Calculated properties

1. ordered Hf0.5Zr0.5O2 in Pc, no. 7, Sc at the Hf position, polar orthorhombic phase, Hf and Zr in alternate (001) planes, charge +1, spin 1, about C1 symmetry, nucleus: O with 2 Zr at 2.06 to 2.14 Å and 1 Hf at 2.15 Å, 2.68 Å from the atom with the most spin: HSE06 (remark: a lower, rearranged state exists) isotropic hyperfine parameter a for ¹⁷O -2.58 MHz, axial component of the ¹⁷O hyperfine tensor, (A∥ − A_iso)/2 -3.55 MHz, e²qQ/h for ¹⁷O 0.94 MHz, η_Q 0.84, spin-up minus spin-down electron count in the atom's Voronoi cell 0.038 electrons, PAW-sphere s spin population of the atom 0.001 electrons
2. monoclinic ZrO2 in P21/c, no. 14, Nb-Y pair (Nb_Zr–Y_Zr), charge +1, spin 1/2, about C1 symmetry, nucleus: Y with 7 O at 2.18 to 2.36 Å, part of the defect, 2.36 Å from the atom with the most spin: PBEsol on HSE06 geometries spin-up minus spin-down electron count in the atom's Voronoi cell -0.004 electrons
3. sinoite (Si2N2O), vacancy-assisted diffusion of substitutional C on N sites, path: the lowest for long-range travel along one line, charge 0: r2SCAN (remark: a rival form or path lies close; not checked against measurements) lowest principal component of the activation elastic dipole tensor, transition state minus the orientation average of the ground state (positive if the crystal expands) -4.1 eV, middle eigenvalue of ΔP = P_saddle − ⟨P_ground state⟩, with ⟨ ⟩ the average over orientations (positive for lattice expansion) 8.9 eV, ΔP_max, largest principal elastic dipole of the transition state after subtracting the orientation-averaged ground-state dipole (positive for dilatation of the crystal) 12.0 eV
4. α-quartz SiO2(0001) bearing 9.7 geminal silanols/nm² in which 9.7 OH/nm² were exchanged for Cl, recoil ejection of OSiCl3 from the surface, single trajectory, recoil energy 21.11 eV, whole OSiCl3 group kicked along the outward surface normal, 1 O–Si bond to the surface, group's O atom 2.95 Å below the topmost atom, 1.44 nm² cell, 0 K: r²SCAN molecular dynamics spin magnetic moment within the atom-centered spheres of the OSiCl3 at 100.59 fs into the trajectory 0.36 μB, spin magnetic moment within the atom-centered spheres of the OSiCl3 at 122.88 fs into the trajectory 0.71 μB, spin magnetic moment within the atom-centered spheres of the OSiCl3 at 145.61 fs into the trajectory 0.81 μB
5. baddeleyite-type HfO2, Nb-Sr pair (Nb_Hf–Sr_Hf), 0 charge state, S = 1/2, symmetry close to C1: HSE06 (remark: this charge is never the stable one) total spin population on the Hf atoms -0.03 electrons, total spin population on the Nb atoms 0.00 electrons, total spin population on the O atoms 1.01 electrons, total spin population on the Sr atoms 0.02 electrons
6. unpassivated GaP(110) surface, etch step *PH2 + *PH → *P + PH3(g) (PH3 forming from PH2 and a neighbouring PH; once the site has reacted with 3 HF), computational cell spanning 1.25 nm² in the surface plane: rev-vdW-DF2//r²SCAN+rVV10 (remark: not checked against measurements; the initial surface may have a lower form; the product's form varies between like surfaces) ΔE_r (final state: separated products) 1.64 eV, E(adsorbed products) − E(reactants), before desorption 0.41 eV
7. hexagonal La2O3 in P-3m1, no. 164, Si-H pair (Si_La–H_i), defect charge of -2: r2SCAN (remark: such values missed their lab check, which had only other elements) initial-state chemical shift of the lanthanum 3d binding energy for one atom 5.1 Å from the centre of the defect, referenced to the perfect lattice -0.38 eV, initial-state chemical shift of the lanthanum 3d binding energy for one atom 7.3 Å from the centre of the defect, referenced to the perfect lattice -0.34 eV
8. α-quartz GeO2 in P3121, no. 152, Ga diffusing interstitially, path: the lowest for long-range travel along one line, charge +3: r2SCAN (remark: a rival form or path lies close; not checked against measurements) migration energy E_m at ΔV/V_0 = -1.5% (hydrostatic) 0.372 eV, migration energy E_m at ΔV/V_0 = +1.5% (hydrostatic) 0.381 eV, E_m at -2% biaxial (001) in-plane strain 0.381 eV, E_m at +2% biaxial (001) in-plane strain 0.365 eV, activation energy for migration in the most favorable orientation, uniaxially stressed along [100] to -1% strain 0.359 eV, activation energy for migration in the most favorable orientation, uniaxially stressed along [100] to +1% strain 0.365 eV
9. substitutional F at the S site in a freestanding 2H-WS2 monolayer under a compressive biaxial strain of 2%: rev-vdW-DF2 (remark: not checked against measurements) formation energy of the neutral defect, referenced to F2 gas and α-S -0.20 eV
10. clean Si0.5Ge0.5(001)-2×1, band of the rock of CH3 bonded to Si (mixed with the wag of SiH2 bonded to C and Si; 2 modes per cell) at the reacting site after the step SiH3CH3(g) → SiH2CH3* + H* (at the two atoms of one dimer (bare Si and bare Si)), 2.5 nm² cell: rev-vdW-DF2 (remark: not checked against measurements; the product may have lower forms) IR band intensity per simulation cell (electric field along the surface normal) 95 km/mol
11. reaction iPr-amd* → CH3CH(CH3)NCCH3* + CH3CH(CH3)N* on Al-terminated Ni2Al3(10-11), iPr-amd: N,N'-diisopropylacetamidinate: harmonic transition-state theory on r²SCAN+rVV10//rev-vdW-DF2 (remark: the same calculation in rev-vdW-DF2 missed its lab check on barriers) 200 °C forward rate constant, log10(k/s⁻¹) 7.2, 300 °C forward rate constant, log10(k/s⁻¹) 8.1, 400 °C forward rate constant, log10(k/s⁻¹) 8.7, lg(k_rev/s⁻¹) at 300 °C, site-normalised, unit coverages -0.7
12. a-Si3N4 with 4.3 NH2/nm² and 4.3 NH/nm², etch step (*N)3SiF + HF(g) → (*N)2SiF2 + *NH (HF breaking the Si-N back bond, with a neighbouring group of the surface as the proton's relay), at the silicon atom that originally has one 1.61 Å Si-F bond and 1.74, 1.74 and 1.75 Å Si-N bonds, losing the 1.74 Å bond, 1.16 nm² per cell: HSE06-D3(BJ)//r²SCAN+rVV10 (remark: not checked against measurements; its edge-sharing tetrahedra may be unusually reactive; one patch of a glass that a learned potential made; one site of one small amorphous model; the surface is metastable, as it has a lower form) product energy relative to the separated reactants -1.06 eV
13. cubic Y2O3 in Ia-3, Ge on Y's site next to a vacancy of O, charge 0, spin 1/2, on the Y site with 6 O at a mean 2.28 Å, about C1 symmetry, nucleus: Ge with 2 O at 1.92 Å, part of the defect and with the most spin: PBEsol on HSE06 geometries (remark: this charge is never the stable one) ⁷³Ge quadrupolar coupling constant 32.4 MHz, spin-up minus spin-down electron count in the atom's Voronoi cell 0.351 electrons
14. rutile (TiO2), Mg-vacancy pair (Mg_Ti–v_O), charge -1, spin 1/2, about C1 symmetry, nucleus: Ti with 6 O at 1.88 to 2.02 Å, 2.93 Å from the atom with the most spin: r²SCAN on HSE06 geometries (remark: not checked against measurements) nuclear quadrupole coupling constant C_Q of ⁴⁷Ti 15.4 MHz
15. fully OH-capped 4H-SiC(0001) surface, one OH per topmost Si, ordered monolayer of the aminosilane C10H16F9NSi (O-H* + R-SiMe2(NMe2) → O-SiMe2R* + HNMe2, R = 1H,1H,2H,2H-perfluorohexyl): BEEF-vdW on rev-vdW-DF2 geometries (remark: not checked against measurements; on the hexagonally stacked one of this polytype's two terraces; a small difference, which magnifies errors) grafting energy per additional molecule between grafting densities of 2.04 and 2.44 nm⁻² (negative = favourable) 1.3 eV, grafting energy per additional molecule between grafting densities of 2.44 and 3.05 nm⁻² (negative = favourable) -0.4 eV
16. gas-phase protolysis Rh(EtCp)(chd) + HI → Rh(chd)I + EtCpH, EtCpH: 1-ethylcyclopentadiene, chd: 1,3-cyclohexadiene: ωB97X-D3(BJ) length of the reacting Rh–C bond in the first reactant 2.21 Å, MBO(Rh–C) for the reacting bond in the first reactant 1.84, Hirshfeld stockholder charge of the first reactant's rhodium atom 0.33 e, internuclear distance of the reacting H–I bond in the second reactant 1.61 Å, Mayer bond order (MBO) of the reactive H–I bond in the second reactant 0.99
17. gaseous LaEtCl2, name: dichloro(ethyl)lanthanum: binary-encounter-Bethe (BEB) theory on G0W0 levels//ωB97X-D3(BJ) (remark: not checked against measurements) electron-impact total ionization cross section (TICS) at 10 eV 0.255 Å², electron-impact total ionization cross section (TICS) at 12 eV 1.22 Å², electron-impact total ionization cross section (TICS) at 15 eV 4.10 Å², electron-impact total ionization cross section (TICS) at 20 eV 8.55 Å², electron-impact total ionization cross section (TICS) at 30 eV 14.3 Å², electron-impact total ionization cross section (TICS) at 50 eV 18.6 Å²
18. Ru(cod)(CO)3 adsorbed on Ru(0001) precovered with 1.3 cod per nm², 1.59 nm² cell, cod: 1,5-cyclooctadiene: optB88-vdW//rev-vdW-DF2 (remark: the same calculation in rev-vdW-DF2 missed its lab check on clean surfaces; an adsorbed state may be short-lived; a ligand is bound by another atom than usual) change in E_ads with respect to the pristine surface (positive = less strongly bound) -0.08 eV
19. bcc Ta: r²SCAN + Boltzmann transport intrinsic (phonon-limited) resistivity ρ at 295 K 13.9 uOhm cm, intrinsic (phonon-limited) resistivity ρ at 373 K 17.8 uOhm cm
20. a-InGaZnO (In:Ga:Zn = 10:1:1) with one O atom replaced by Cl, mean of the values at the individual sites: HISS + transition-state theory with r²SCAN prefactors (remark: a learned potential made the glass; not checked against measurements; a lower hop is often missed; one hop doesn't show how mobile it is) log10 k_hop for Cl relocating by its lowest-barrier hop, k in s⁻¹, q = +1, 100 °C -8.4, log10 k_hop for Cl relocating by its lowest-barrier hop, k in s⁻¹, q = +1, 250 °C -2.2, log10 k_hop for Cl relocating by its lowest-barrier hop, k in s⁻¹, q = +1, 400 °C 1.3
21. clean (110)-oriented GaP surface, neutral Ge atom on Ga's site, cell cross-section 1.25 nm² parallel to the surface: rev-vdW-DF2//r²SCAN+rVV10 (remark: r2SCAN+rVV10 missed its lab check) energy change on moving the atom from the sixth layer to the top layer -0.84 eV, segregation energy, 6th atomic layer → 2nd atomic layer (negative = favourable) -0.34 eV, segregation energy from the 6th to the 3rd atomic layer, negative if favorable -0.26 eV, E(layer 4) − E(layer 6) -0.13 eV
22. H at the Σ5 (210)[001] symmetric tilt grain boundary in bcc W, interstitial, 1.11 solute atoms per nm²: PBEsol + Landauer transport (remark: the same calculation in r2SCAN missed its lab check on pure metals' clean boundaries; may not be converged) segregation-induced change in GB specific resistance 0.010 fΩ m², area-specific resistance 1.34 fΩ m², mean electron reflection probability 55.6 %, Landauer conductance per unit area 0.4148 ×10¹⁵ S/m²
23. wurtzite AlN, Mg-Mg pair (Mg_Al–Mg_Al), charge -1, spin 1/2, about Cs symmetry, nucleus: Al with 4 N at 1.85 to 1.90 Å, 2.95 Å from the atom with the most spin: DD-PBE0 on HSE06 geometries (remark: the isotropic part lacks core polarization) a_iso(²⁷Al) 3.36 MHz, ²⁷Al anisotropic hyperfine constant b (A∥ = a + 2b) 0.38 MHz
24. gallium zinc oxide (amorphous, 1 Ga per 5 Zn), O vacancy holding one H (charge 0; as H on metal; the missing O was bonded to 5 Zn; nearest metals Zn at 2.0 Å, Zn at 2.2 Å, Zn at 2.2 Å, Zn at 2.4 Å and Zn at 2.5 Å): r2SCAN (remark: not checked against measurements; a learned potential made the glass; it may ionize in a larger cell; this form is never the stable one in HSE06) second-moment width √M_2 of the full In, Ga and H ESR hyperfine envelope 3.0 mT, second-moment width √M_2 of the full In, Ga and H ESR hyperfine envelope omitting the nucleus with the largest share of M_2 2.3 mT, spin delocalization (participation ratio, fraction of the ~150-atom cell) 0.077